DFT results

Within DFT (r2SCAN), a (110)-oriented Co17Al15 surface (P4/mmm, #123) is found to have a surface energy γ of 2.30 J m-2. Within DFT (r2SCAN), Ca2SmRh (P3m1) is found to have an ωp,mid/ωp,max (principal values) of 1, a planar-surface αs of 44 %, a luminous transmittance in daylight (10 nm film) of 38 %, a −ε′/ε″ (633 nm) of 0.27, a reflectivity at 633 nm of 51 % and a polarization contrast in reflectance at 633 nm of 4 points. Within Boltzmann equation in PET-MAD, on a structure that the potential relaxed and DFT didn't, Cs2LiBi (P6_3/mmc, #194) (temperature: 300) is found to have a Tr(κL)/3 at 300 K (BTE, ML interatomic potential) of 0.60 W/(m K), a lattice thermal conductivity along the most conductive direction at 300 K from the Boltzmann transport equation with a machine-learned potential of 0.66 W/(m K), a MLIP-BTE phonon thermal conductivity at 300 K, minimised over all directions of 0.57 W/(m K), a ratio of largest to smallest principal lattice thermal conductivity at 300 K from the phonon Boltzmann equation with a machine-learnt potential of 1.16, a directionally averaged lattice thermal conductivity κL of the isotopically pure crystal at 300 K from the phonon BTE with an ML potential of 0.60 W/(m K) and a MLIP-BTE average phonon linewidth normalized by frequency at 300 K of 6.67 %. Within DFT (r2SCAN), a (310)-oriented Mg5ZnSn6Sb12 surface (P1, #1) is found to have a surface energy γ of 0.49 J m-2.